With PET-OMat-S (machine-learned potential), we obtain for PtZnP2 in R3m a K0 of 88 GPa. Calculations on Cu6WTi in Pmm2 with PET-OMAD-S (machine-learned potential) yield a K0 of 168 GPa. Calculations on PdCoSi4 in P4/mmm with PET-OMat-S (machine-learned potential) yield a K0 of 132 GPa. Calculations on LaMg7 in P4/mmm with SevenNet-l3i5 (machine-learned potential) yield a K0 of 35 GPa. Calculations on CoCdMgO3 in P3m1 with MACE-MPA-0 (machine-learned potential) yield a K0 of 106 GPa. With DFT-LDA, we obtain for RbPbIClBr in Pmmm a K0 of 29 GPa. Calculations on Ni2LaBaO6 in P4/mmm with SevenNet-0 (machine-learned potential) yield a K0 of 127 GPa. Calculations on Nb5O12 in C2 with MACE-MPA-0 (machine-learned potential) (remark: doubtful: it relaxed to a cell whose proportions differ from the given one's by over 8%) yield a K0 of 24 GPa. With DFT (PBEsol), we obtain for ordered Na0.5Li0.5H in P4/mmm a K0 of 30 GPa. With rigid-ion Morse (force field), we obtain for anatase TiO2 in I41/amd a K0 of 189 GPa. As measured, it has a bulk modulus of 179 GPa (anatase, isothermal, high-pressure compression). With PET-OMat-S (machine-learned potential), we obtain for Al2Ga2N3P in Pm a K0 of 134 GPa. Calculations on TaHf6B7 in C2/m with PET-OMat-S (machine-learned potential) yield a K0 of 169 GPa.